Simulation summary

1. Gd3Si5 on AlGaAs2(110): r²SCAN interface energy -0.0437 J/m²
2. AlGaAs2(100) [P-4m2] [zincblende (110)] on InSe(0001) [P63/mmc]: r²SCAN+rVV10 with HSE06 band edges valence offset (film less substrate) 0.229 eV, conduction offset (film less substrate) 0.857 eV
3. Al(111) [Fm-3m] on an InF3(0001) [R-3c] substrate: r²SCAN+rVV10 shortest distance across 1.77 Å, interface dipole -0.789 eV
4. Pm-3m BaZrO3(110) on P42/mnm TiO2(110), fit 2: r²SCAN+rVV10 with HSE06 band edges valence offset (film less substrate) -0.174 eV, conduction offset (film less substrate) 1.13 eV
5. HfSe2/MgAl2Se4 van der Waals heterostructure: r²SCAN+rVV10 with HSE06 band edges (remark: this method failed a lab check: barrier for holes) hole barrier from the lower sheet into the upper 0.507 eV
6. Gd2BiO2(103) [I4/mmm] on a K(110) [Im-3m] substrate: r²SCAN+rVV10 work of separation 0.651 J/m², shortest distance across 2.63 Å, contact potential 1.37 eV
7. Pm-3m TlBr(110) on C2/m Ga2O3(100): r²SCAN+rVV10 work of separation 0.514 J/m², shortest distance across 2.71 Å, interface dipole -0.507 eV
8. PtO2/BiITe van der Waals heterostructure: r²SCAN+rVV10 binding energy 14.9 meV/Å², spacing 3.05 Å